Computed values

crystal  symmetry  case  functional  result
Si3N4  -  (0001) film, about 7 Å thick, with Sb for the outermost N  DFT-r2SCAN  ionisation energy 5.43 eV
HgZnSSe  P3m1, No. 156  -  mBJ  calculated maximum bandgap in the neighbourhood of the Fermi energy 0.793 eV; calculated gap between the highest occupied and lowest unoccupied levels 0.793 eV